Computed values

| formula | space group | theory | remark | Cr<sub>2</sub>CoGe–Mn<sub>2</sub>CoGe mixing energy (F-43m endmembers as reference) [meV atom⁻¹] |
|---|---|---|---|---|
| cubic Co4 Cr1 Ge4 Mn7 | P-43m | MS-PBEl | doubtful: it includes the strain energy of another functional's geometry | -26.64 |